Calculated properties

r2SCAN + SOC gives holes in orthorhombic HgO a thermoelectric power (TEP) at 300 K with doping of 1e+18 per cubic centimetre of 656 uV/K, a thermoelectric power (TEP) at 300 K with doping of 1e+19 per cubic centimetre of 459 uV/K, a thermoelectric power (TEP) at 300 K with doping of 1e+20 per cubic centimetre of 268 uV/K and a thermoelectric power (TEP) at 300 K with doping of 1e+21 per cubic centimetre of 115 uV/K. r2SCAN+rVV10 and r2SCAN predicts that AgGaP2S6 (space group C2) has a second-order elastic constant C46 of -1.5 GPa.